Task: estimate the PBEsol result for Cs3In2I5 in C2/m.
Answer: effective mass of electrons 0.74 m₀

Q: What does PBEsol give for CaMg2H6 in P4/mmm?
A: The single-crystal elastic constant C13 is 30.75 GPa, the single-crystal elastic constant C33 is 95.42 GPa, the single-crystal elastic constant C44 is 15.04 GPa, the Poisson's ratio νH in the Hill approximation is 0.272, the polycrystalline longitudinal sound velocity is 7.168 km/s and the transverse wave speed cT in a polycrystalline solid is 4.013 km/s.

Q: What does HSE06 give for Y2ZrP3 in I4/mmm?
A: The lowest zone-center optical phonon frequency (negative if imaginary) is 106.5 cm-1.

Q: What does r2SCAN give for In4NPAs2 in R3m (-2% uniaxial strain along [1-100])?
A: The lattice constant a is 4.038 Å, the c lattice constant is 40.52 Å, the density ρ is 5.614 g/cm^3, the mean distance to the closest neighbouring atom is 2.428 Å, the shortest P–X distance (X in the first shell) is 2.512 Å and the first-shell P bond distance (max.) is 2.562 Å.

Q: What does HSE06 give for VPd3Se4 in P-43m?
A: The enthalpy of formation is -0.53 eV atom⁻¹.

Task: estimate the MACE-MPA-0 (machine-learned potential) result for TiPtNiZn in I-4m2 (remark: without LO-TO splitting).
Answer: highest-frequency Γ mode without LO–TO splitting 237 cm-1

Task: estimate the HSE06 result for MoPt2Ni in P4/mmm.
Answer: B0 261 GPa

Q: What does AM05 give for HfFeNiSi2 in I-4m2?
A: The density of states within about 0.2 eV of the Fermi energy is 0.587 states/eV per atom.

Q: What does AK13 give for Ba2MgAs2 in Cmc21?
A: The effective mass of electrons is 0.54 m₀.

Task: estimate the PBEsol result for CaMgZn2Ga in I-4m2.
Answer: V/N 19.9 Å³/atom

Q: What does r2SCAN give for NbRuSi in P-6m2 ((10-10) in-plane biaxial strain of +3%)?
A: The c lattice constant is 3.000 Å, the density ρ is 8.029 g/cm^3, the mean distance to the closest neighbouring atom is 2.520 Å, the shortest Ru–X distance (X in the first shell) is 2.390 Å, the first-shell Ru bond distance (max.) is 2.449 Å and the strain perpendicular to the (10-10) plane is -2.317 %.

Task: estimate the SevenNet-l3i5 (machine-learned potential) result for LaAgMo2O8 in I-4 ((001) in-plane biaxial strain of +3%).
Answer: V/N 15.0 Å³/atom

Q: What does HSE06 give for ZnSiO3 in Amm2 (using the ZnGeO3 cell parameters)?
A: The mean distance to the closest neighbouring atom is 1.731 Å and the average distance from the Si site to its 4 nearest neighbors is 1.678 Å.

Task: estimate the r2SCAN-L result for Cd4Hg4S7Se in P3m1 (remark: doubtful: it includes the strain energy of another functional's geometry).
Answer: enthalpy of formation -0.46 eV atom⁻¹

Q: What does r2SCAN give for KAg2PSe4 in I-42m (using the KAg2PS4 cell parameters)?
A: The lowest zone-center optical phonon frequency (negative if imaginary) is -47.78 cm-1.

Task: estimate the SOGGA result for CuIn2Sn2 in Fmm2.
Answer: theoretical VBM–CBM gap 0.00 eV